| compound | space group | method | V/N [Å3/atom] |
|---|---|---|---|
| TaNbO5 | P2/m | PET-OMat-S (machine-learned potential) | 18.2 |